crystal  space group  system  functional  remark  result
amorphous In-Ga-Zn oxide (In:Ga:Zn = 3:2:1)  -  Ga atom (neighbours O at 1.82, 1.82 and 1.86 Å; H at 1.58 Å; nearest metal In at 2.90 Å; 1.58 Å from the defect) at an O vacancy holding two H (charge 0; as two H on metals; the missing O was bonded to 2 In and 1 Ga; nearest metals Ga at 2.0 Å, In at 2.0 Å, In at 2.2 Å, Ga at 3.2 Å and Ga at 3.4 Å)  HSE06 ΔSCF on r2SCAN geometries  not checked against measurements; a learned potential made the glass  Ga 2p core-level binding energy shift relative to the Ga average in the defect-free film -0.06 eV
In2O3 (amorphous)  -  In atom (bonded to 6 O; 3.37 Å from the defect) at an O vacancy (charge +2; the missing O was bonded to 3 In; nearest metals In at 2.0 Å, In at 2.1 Å, In at 2.2 Å, In at 3.4 Å and In at 3.6 Å)  DFT-r2SCAN  such values missed their lab check, which had only other elements; a learned potential made the glass  quadrupole coupling constant C_Q of ¹¹⁵In -233 MHz; ηQ 0.87
reaction of HF with GeF2(OH)(GeH3) in water to give GeH4 and GeF3(OH)  -  1 molar in pure water, molecules treated as undissociated, explicit solvent omitted  r2SCAN-D4/SMD//B3LYP-D4  checked against only a few measurements; the continuum hydrates HF too weakly  reaction free energy at 25 °C 3.8 kJ/mol
wurtzite GaN alloyed with Be and Hf at 16.7% and 16.7% of the cation sites, respectively  -  0 GPa, Ga32Be8Hf8N48 quasirandom supercell, single configuration  DFT-PBEsol  not checked against measurements  open-circuit longitudinal sound velocity along the c axis 6.62 km s⁻¹
rock salt AlN with Li on 16.7% of the cation sites and Ta on 16.7% of the cation sites  -  stress-free, one quasi-random Al32Li8Ta8N48 cell  HSE06 on r2SCAN+rVV10 geometries  not checked against measurements  VBM relative to wurtzite, aligned at the anions -0.38 eV; ΔCBM vs. wurtzite, anion alignment -0.18 eV
SiO2(101) (α-cristobalite, 4.9 single silanols/nm²)  -  reaction O-Al(NMe2)2* + H2O → O-Al(NMe2)(OH)* + HNMe2 (co-reactant's ligand exchange; following O-H* + Al(NMe2)3 → O-Al(NMe2)2* + HNMe2; the grafted Al is bonded to one O and one OH of the surface), cell area 1.63 nm²  r2SCAN+rVV10  not checked against measurements; other bonds change too  overall reaction energy ΔE (isolated reactants → isolated products) -2.27 eV
aqueous [Ba(H3SiO4)(H2O)8]⁺  -  capped square antiprismatic, singlet, ligand bound by 1 OH, protonated at O ×2 and coordinated O; ligand, in any protonation state: silicate  B3LYP-D4/C-PCM with 12 explicit outer waters  -  mean bond length from Ba to the ligand's OH 2.937 Å; mean Ba–O(water) bond distance 2.900 Å; number of solute–H···OH₂ hydrogen bonds to the outer waters 12; hydrogen-bond number NHB (donor: outer waters, acceptor: solute) 6
initially bare Cu(111), after adding 9.1 Cl per nm²  -  one impact of a neutral 35 eV Ar atom, incident along the normal, on a line that passes 0.84 Å from Cl 1.6 Å above the top and 0.17 Å from Cu 0.4 Å below the top, slab at 0 K, at the moment of the greatest force on the projectile  r2SCAN molecular dynamics  one trajectory, not a mean  force acting on the projectile 31.3 eV/Å; projectile KE 17.81 eV
a regular Si-O bond near the interface of SiO2 on GaN(1-100)  -  1.3 Å into the amorphous SiO2 from interface 1, total charge 0, reaction: Si-O + HF → Si-F + H-O  RPBE + transition-state theory with a kT/h prefactor  one path at one site in one model; not checked against measurements  log10(k_forward [s⁻¹]), ZPE included, at 125 °C -7.3; log10(k_forward [s⁻¹]), ZPE included, at 400 °C 1.2; log10 of the ZPE-corrected reverse rate constant in s⁻¹ at 125 °C 5.6; log10 of the ZPE-corrected reverse rate constant in s⁻¹ at 400 °C 8.8
4H-silicon carbide  -  complex formed by a substitutional boron impurity at the silicon site and a substitutional magnesium impurity at the silicon site, 4H polytype, charge -1, C1 symmetry, local vibrational mode: the 2nd highest of 3, in a phonon gap  HSE06 at r2SCAN's lattice  its lab check passed, but had no case like this; the ground state's spin is unsure  harm. freq. 700 cm-1
bare Rh(111) surface  -  ordered monolayer of the thiol C7H8S (R-SH → RS* + ½ H2, R = benzyl)  BEEF-vdW on rev-vdW-DF2 geometries  not checked against measurements; a small difference, which magnifies errors  reaction energy per additional molecule as coverage goes from 3.22 to 4.02 nm⁻² (negative if favourable) -1.9 eV; reaction energy per additional molecule as coverage goes from 4.02 to 4.60 nm⁻² (negative if favourable) 0.0 eV
MoCp2Cl2 adsorbed on Mo(110) precovered with 11.4 Si per nm²  -  1.75 nm² cell  rev-vdW-DF2  the surface itself rearranges  Bader net charge Q_ads -0.02 e; work function change upon adsorption, ΔΦ -1.02 eV; highest harmonic vibrational frequency of the adsorbate 3175 cm-1
unfunctionalized RuO2(110)  -  ordered monolayer of the amine C18H39N (R-NH2 → RNH2*, R = octadecyl), molecules packed at 3.4 per nm², 2 to a cell  optB88-vdW on rev-vdW-DF2 geometries  not checked against measurements; r2SCAN+rVV10's magnetism here may be an artefact; without spin, though the layer may be magnetic  SAM formation energy per molecule vs the unfunctionalized surface and gas-phase precursor (negative if exothermic) -4.04 eV
bare W(110)  -  Cl atom (bonded to 3 W of the surface; one of 2 alike) of reacted SOCl2 (split into S (on W), O (on W) and 2 × Cl (on W)), coverage 0.88 per nm²  RPBE ΔSCF on r2SCAN+rVV10 geometries  not checked against measurements; other products may be lower  Cl 2p3/2 BE shift (after adding the work function of the surface without adsorbates, reference: Cl attached to S in SOCl2 vapor) -1.99 eV
NH3* + Cl* → NH2* + HCl* on Al-terminated NiAl(100)  -  -  harmonic transition-state theory on optB88-vdW//rev-vdW-DF2  the same calculation in rev-vdW-DF2 missed its lab check on barriers; a lower minimum lies just before the saddle; a reactant or product has no intact minimum  log10 of the forward rate constant in s⁻¹ at 200 °C, per site at unit coverages -5.3; log10 of the forward rate constant in s⁻¹ at 300 °C, per site at unit coverages -2.3; log10 of the forward rate constant in s⁻¹ at 400 °C, per site at unit coverages -0.1
gaseous LaH(vinyl)2  -  name: hydridodivinyllanthanum  binary-encounter-Bethe (BEB) theory on G0W0 levels//ωB97X-D3(BJ)  not checked against measurements  σ_max (total electron-impact ionization) 18.2 Å²; electron energy at which the ionization cross section peaks 64 eV
clean α-Al2O3(1-102) surface  -  ordered monolayer of the alcohol C18H38O (R-OH → RO* + H*, R = octadecyl, H* on a surface anion)  optB88-vdW on rev-vdW-DF2 geometries  not checked against measurements; a small difference, which magnifies errors  reaction energy per additional molecule as coverage goes from 2.74 to 4.11 nm⁻² (negative if favourable) -4.3 eV
gaseous Si2H5Cl  -  name: chlorodisilane  G0W0@ωB97X-D3(BJ)//ωB97X-D3(BJ)  -  negative of the energy of occupied level 7 relative to vacuum, counted from the highest, degenerate levels grouped 13.8 eV; negative of the energy of occupied level 8 relative to vacuum, counted from the highest, degenerate levels grouped 17.3 eV; negative of the energy of occupied level 9 relative to vacuum, counted from the highest, degenerate levels grouped 18.9 eV
ruthenium aluminide  Pm-3m  substitutional-interstitial Cu-O pair (Cu on the Ru site), CsCl structure type, 108 lattice sites, pair separation 2.31 Å, no common host nearest neighbours, O with 2 Al and 1 Ru nearest neighbours  DFT-r2SCAN  not checked against measurements; the interaction reaches far, so further shells and periodic images may matter  binding energy Eb (positive values indicate an attractive interaction) 0.070 eV
titanium  P63/mmc  migration of the argon interstitial, [001] direction, where diffusivity is lowest  r2SCAN + harmonic transition-state theory  not checked against measurements; most of the impurity would be trapped at vacancies, so a measured diffusivity would be lower  base-10 logarithm of the diffusivity D (m²/s) at 100 °C -19.9; base-10 logarithm of the diffusivity D (m²/s) at 400 °C -13.6; base-10 logarithm of the diffusivity D (m²/s) at 800 °C -10.7; activation energy for diffusion from the Arrhenius slope at 400 °C 1.04 eV; log₁₀[D₀/(m² s⁻¹)] at 400 °C -5.8
free-standing (100) slab of polar orthorhombic (Pca21) ZrO2 with 6 cation layers  -  polar axis along c, 1×2 supercell, clean surfaces, 1 Ba substituting for Zr in the outermost cation layer, 1 O vacancy, both per 51 Å² supercell  r2SCAN on r2SCAN+rVV10 geometries  the same calculation in r2SCAN+rVV10 missed its lab check; the doped film is only metastable  segregation energy of Ba from the film's middle, negative if favorable -2.597 eV per Ba
GaN(0001), with OH on three in four of the top Ga atoms and H2O on the rest  -  band of the O-H stretch of OH bonded to Ga (2 modes per cell), 1.0 nm² cell  DFT-PBEsol  the slab has an unscreened polarization field; another conformer than in r2SCAN+rVV10  average bond length for the stretching mode 0.975 Å
Cu3Al  Pmmn  free-standing 0.74 nm diameter [001] nanowire, with the a axis shorter than b, 16 atoms per repeat, as Al4Cu12  RPBE on rescaled r2SCAN geometries  not checked against measurements  formation energy per atom relative to the parent bulk crystal at 0 K 0.607 eV per atom; effective surface energy γ_eff at 0 K (excess energy per nominal area) 1.43 J m-2
ordered Hf0.5Zr0.5O2  Pc  complex formed by a substitutional tungsten impurity at the hafnium site and interstitial hydrogen, total spin moment of 1 μB in the -2 charge state and 0 μB in the -3 charge state, with a metastable structure in the -3 charge state  DFT-r2SCAN  the host also self-traps holes; such energies were too low in their lab check  vertical emission energy for radiative hole capture at charge state -3 3.79 eV